formula, symmetry, method, result
Sc4Ni2GaGe4, "C2/m, monoclinic", DFT (PBEsol), elastic Debye temperature 427.4 K
Ag5Al7, P2/m, HSE03, density of states within about 0.4 eV of the Fermi level 0.310 states/eV per atom